We ran r²SCAN+rVV10 on a free-standing (101) film of 12 cation layers cut from non-polar orthorhombic (Pbcn) ZrO2 (indexed on a 5.0 × 5.6 × 5.2 Å cell, bare) (remark: not checked against measurements; the Pbcn crystal isn't quite a minimum; the film left that phase as it relaxed, and what it became depends on the search) and found that its surface excess energy per unit area relative to the parent crystal, averaged over both sides is 1.270 J/m², its E − E(bulk monoclinic P21/c) is 410.3 meV per cation and its absolute vacuum-level difference between the two surfaces is 0.00 eV.

When an isolated slab with 8 metal-atom layers built from bulk ferroelectric Pca21 Hf$_{0.5}$Zr$_{0.5}$O$_2$ in the (101) orientation (c-axis polarization, alternating hafnium and zirconium planes, H$_2$O uptake of 2 per 37 Å² per side) is calculated with r²SCAN on r²SCAN+rVV10 geometries (remark: not checked against measurements; includes the effect of the field from its faces' net charge; it may have no barrier to the lower form; only metastable), the slab energy in excess of the bulk crystal and free H$_2$O at 0 K, divided by the total area of both surfaces is 0.471 J/m² and the E − E$_{ref}$ (ref.: bulk monoclinic P21/c with isolated H$_2$O at 0 K) is 189.7 meV per cation.